DFT results

DFT-HSE06 run on baddeleyite-type HfO₂, substitutional chromium impurity at the hafnium site, net spin 2 μB at charge +2 and 1 μB at charge +1 (remark: the same atoms are lower as another defect; the host also self-traps holes; such barriers missed their lab check, and real ones can be far lower) finished: classical barrier to hole trapping by the defect in charge state +1, from configuration-coordinate curves = 0.14 eV
r2SCAN-D4//ωB97X-D3(BJ) run on dissociative electron attachment to gas-phase CH₂FO yielding F⁻ and HCHO, parent molecule: fluoromethoxy radical (remark: not checked against measurements) finished: Eth (thermochemical, 0 K) = -1.13 eV